formula	symmetry	case	functional	remark	result
amorphous Al$_{2}$O$_{3}$ bearing 7.2 fluorine atoms per square nanometer	-	surface Al atom (bonded to F and 3 O; 1.5 Å below the adsorbate-free surface's top heavy atom) beside reacted SiHCl3 (split into Cl2HSi (on O) and Cl (on Al)), coverage 0.90 per nm²	r²SCAN on r²SCAN+rVV10 geometries	one small patch, and a learned potential made the glass; the surface is metastable, as it has a lower form; other products may be lower	Bader charge of Al (ground state) 2.50 e; Bader charge of Al (with the core hole, counting its charge) 2.98 e
wurtzite AlN	-	yttrium–nitrogen defect pair ($\mathrm{Y_{Al}}$–$\mathrm{N_{i}}$), charge -3, atom: Al with 5 N at 1.91 to 2.02 Å, 2.0 Å from the defect	r2SCAN meta-GGA	-	Bader charge of Al (ground state) 2.42 e; change in the Bader charge of Al (from the perfect crystal) 0.02 e
NbAl$_{3}$	I4/mmm, No. 139	D022 structure	r2SCAN meta-GGA	-	Bader charge of Al (on the site beside 8 Al and 4 Nb) 0.14 e
4H-SiC	-	aluminum–nitrogen defect pair ($\mathrm{Al_{Si}}$–$\mathrm{N_{C}}$), 4H polytype, charge 0, on the Si site with 4 C at 1.88 to 1.89 Å and the C site with 4 Si at 1.88 to 1.90 Å, atom: Al with 3 C at 1.96 to 1.97 Å and 1 N at 2.00 Å, part of the defect	r2SCAN meta-GGA	-	Bader charge of Al (ground state) 2.31 e